Simulation summary

## amorphous indium gallium oxide with an atomic In:Ga ratio of 1:5, Ga atom (bonded to 5 O at 1.82 to 2.26 Å), quenched structure 7, no defects
LAK on r2SCAN geometries results
remark: such values missed their lab check; a learned potential made the glass
quadrupole coupling C_Q of ⁷¹Ga: 29.1 MHz

## amorphous indium gallium oxide with an atomic In:Ga ratio of 1:1, Ga atom (bonded to 5 O; to 4 O without the defect; 3.84 Å from the defect) at an O vacancy (charge +2; the missing O was bonded to 4 In; nearest metals In at 2.1 Å, In at 2.2 Å, In at 2.2 Å, In at 2.2 Å and Ga at 3.4 Å)
LAK on r2SCAN geometries results
remark: such values missed their lab check; a learned potential made the glass
quadrupole coupling C_Q of ⁷¹Ga: 15.4 MHz

## amorphous 1:4:1 indium-gallium-zinc oxide, Ga atom (bonded to 5 O; 3.66 Å from the defect) at interstitial H (charge +1; as a hydroxyl; nearest metals Ga at 2.4 Å, Ga at 2.4 Å, Ga at 2.8 Å, Zn at 3.0 Å and Ga at 3.1 Å)
DFT (r2SCAN) results
remark: such values missed their lab check; a learned potential made the glass
quadrupole coupling C_Q of ⁷¹Ga: 19.1 MHz
field-gradient asymmetry η: 0.15

## amorphous gallium zinc oxide with an atomic Ga:Zn ratio of 5:1, Ga atom (bonded to 5 O; 2.63 Å from the defect) at interstitial H (charge +1; as a hydroxyl; nearest metals Ga at 2.3 Å, Zn at 2.3 Å, Ga at 2.6 Å, Ga at 2.7 Å and Ga at 2.8 Å)
LAK on r2SCAN geometries results
remark: such values missed their lab check; a learned potential made the glass; includes a lasting rearrangement of the glass
quadrupole coupling C_Q of ⁷¹Ga: -25.6 MHz

## glassy Ga2O3, Ga atom (bonded to 4 O; 3.68 Å from the defect) at interstitial H (charge -1; as H on metal; nearest metals Ga at 1.6 Å, Ga at 1.8 Å, Ga at 2.8 Å, Ga at 2.8 Å and Ga at 3.0 Å)
DFT (r2SCAN) results
remark: such values missed their lab check; a learned potential made the glass; usually not the lowest form at this charge; includes a lasting rearrangement of the glass; the sign means little, as η is near 1
quadrupole coupling C_Q of ⁷¹Ga: 22.6 MHz
field-gradient asymmetry η: 0.90

## amorphous gallium zinc oxide with an atomic Ga:Zn ratio of 1:1, Ga atom (bonded to 4 O; 3.54 Å from the defect) at an O vacancy (charge 0; the missing O was bonded to 2 Ga and 1 Zn; nearest metals Ga at 1.4 Å, Zn at 1.9 Å, Ga at 2.0 Å, Ga at 3.3 Å and Ga at 3.4 Å)
LAK on r2SCAN geometries results
remark: such values missed their lab check; a learned potential made the glass
quadrupole coupling C_Q of ⁷¹Ga: -9.8 MHz

## glassy InGaZnO4, Ga atom (bonded to 5 O; 3.29 Å from the defect) at an O vacancy with one H 2.1 Å away (charge -1; as H on metal; the missing O was bonded to 1 Ga and 2 Zn; the metals nearest to the vacant site are Zn at 1.4 Å, Ga at 1.6 Å, Zn at 2.8 Å, Zn at 3.4 Å and Zn at 3.6 Å)
HSE06 on r2SCAN geometries results
remark: such values missed their lab check; a learned potential made the glass; metals trap two of the electrons, and in HSE06 such forms are almost never as stable as charge +1
quadrupole coupling C_Q of ⁷¹Ga: -17.4 MHz

## amorphous gallium zinc oxide with an atomic Ga:Zn ratio of 2:1, Ga atom (bonded to 4 O; 3.89 Å from the defect) at interstitial H (charge +1; as a hydroxyl; nearest metals Ga at 2.2 Å, Ga at 2.4 Å, Ga at 2.6 Å, Ga at 3.1 Å and Zn at 3.3 Å)
LAK on r2SCAN geometries results
remark: such values missed their lab check; a learned potential made the glass
quadrupole coupling C_Q of ⁷¹Ga: 20.5 MHz